First-principles data

r2SCAN run on Pt2BaO5 in C2/m finished: ΔE_f = -1.36 eV per atom
r2SCAN run on Hf2Ni5N in P-3 finished: ΔE_f = -0.52 eV per atom
r2SCAN run on Mn6VNb in P4/mmm, (1 0 1) slab finished: surface energy = 2.00 J m-2
r2SCAN run on CrSi3 in P-1 finished: mass per unit volume = 4.05 g/cm3, ΔE vs. competing phases = 92 meV per atom, cohesive energy per atom = 4.48 eV per atom, DOS(E_F) = 0.05 per eV per atom
r²SCAN+U run on MnSO5H in C2/c finished: modulus of rigidity = 28 GPa, elastic modulus (E) = 71 GPa
the RPA on the bulk modulus (on r²SCAN's orbitals) run on Mo2V2C3 in C2/m finished: B_RPA = 247 GPa
r2SCAN run on niobium phosphide in I4_1md finished: magnetic moment per atom = 0.00 μB per atom
r2SCAN run on Ti2NaKTe4 in P-3m1, (01-11) slab (remark: may be polar) finished: surface energy = 0.29 J m-2
r2SCAN run on PdCoCsAs2 in I-4m2 finished: ΔE_f = -0.41 eV per atom
PBEsol run on Ga3MoZr in C2/m finished: atomic volume = 16.2 A^3/atom
r²SCAN+rVV10 run on ScAsF8 in P2_1/c finished: ΔE_f = -3.06 eV per atom
r²SCAN+rVV10 run on Sn2SbO6 in C2/c finished: magnetic moment per atom = 0.00 μB per atom
r²SCAN+U run on copper(I) fluoride in P3_121 finished: ΔE_f = -1.15 eV per atom
r2SCAN run on rocksalt cobalt(II) oxide, (1 0 0) slab finished: surface energy = 0.96 J m-2
r²SCAN+rVV10 run on InPb2SbTe4 in R-3m finished: ΔE_f = -0.32 eV per atom
r2SCAN run on α-titanium silicon carbide, (10-10) slab finished: E_vac − E_F = 4.01 eV [measured: Ti3SiC2 (P63/mmc): work function 5.07 eV]
r²SCAN with the coupling to phonons run on Zr2PbO2 in I4/mmm finished: γ (r2SCAN) = 9.72 mJ/(mol K²)
r²SCAN+U run on InFeYO4 in Cm finished: ΔE_f = -2.46 eV per atom
r2SCAN run on Ga4RhCo2 in I4/mmm, (3 2 1) slab finished: surface energy = 1.41 J m-2
r²SCAN+rVV10 run on IrSbTe4 in P1 finished: magnetic moment per atom = 0.00 μB per atom
r²SCAN+DMFT at 600 K with a fixed double counting run on Pd3Co2Ge3 in P6_3/mcm, double counting: fixed, bands: r2scan, kelvin: 600 finished: share of the density of states projected onto magnetic ions at the poorer gap edge in dynamical mean-field theory (0 if there is no gap or a wide band sets it) = 0.00 %
r2SCAN run on Zn7Hf9 in Pm-3m finished: mass per unit volume = 11.74 g/cm3, ΔE vs. competing phases = 75 meV per atom, cohesive energy per atom = 4.38 eV per atom, DOS(E_F) = 0.63 per eV per atom
r²SCAN+rVV10 run on LaGeO6P in P-1 finished: calculated min. direct gap = 3.33 eV
a test of r²SCAN+U's magnetic order (no splitting calculated) run on kröhnkite-type Na2Mn(SO4)2·2H2O finished: HSE06 mean altermagnetic band splitting = 0.000 eV
r2SCAN run on Sc5MgSi in Pbcm finished: ΔE_f = -0.23 eV per atom
r2SCAN run on zinc molybdate in P6_3mc finished: magnetic moment per atom = 0.00 μB per atom
r²SCAN+rVV10 run on Pd3RuP5 in Pc finished: atomic volume = 15.6 A^3/atom
r²SCAN+rVV10 run on SnCa2I3 in R-3m finished: magnetic moment per atom = 0.00 μB per atom
r2SCAN run on ZnMn3NbHf in P6_3mc finished: largest local moment = 3.23 Bohr magnetons, magnetization = 0.00 T, modulus of the electron spin polarization P(E_F) = 0.00 %, ferromagnetic stabilization energy relative to the lowest competing magnetic order = -127 meV per magnetic atom
r2SCAN run on AlB in P2/m finished: ΔE_f = -0.01 eV per atom
r2SCAN run on antiperovskite InNi3N finished: mass per unit volume = 8.96 g/cm3, ΔE vs. competing phases = -37 meV per atom, cohesive energy per atom = 4.37 eV per atom, DOS(E_F) = 0.30 per eV per atom
PBEsol run on InNiPd2 in Fm-3m, (3 3 1) slab, spin polarisation off finished: E_vac − E_F = 4.61 eV